{"formula": "Al3CuNiCo", "sg": "Cmcm", "case": "at p = 3 GPa", "xc": "r2SCAN meta-GGA", "volume [Å³/atom]": 12.0}